At the r2SCAN meta-GGA level, a (011)-oriented rubidium phosphate surface (Pnma) (Rb-terminated, with Rb and O beneath, from the bulk band edges) shows an IP of 3.80 eV. According to r²SCAN+U+rVV10, the (010) surface of CsTiBr3 (C2/m) (ending in half a plane of Br over CsTiBr, from the bulk band edges) has an IP of 4.83 eV. According to HSE06 hybrid DFT, a (010)-oriented Nb2Sn2O7 surface (C2/m) (Sn-terminated, with 2 O beneath, from the bulk band edges) has an IP of 5.57 eV. At the HSE06 hybrid DFT level, a (201)-oriented Cr2SrO4 surface (Pmmn) (terminated by Sr (out of SrO8), with 8 O (out of SrO8) and Sr2Cr8 beneath, from the bulk band edges) shows an IP of 5.67 eV.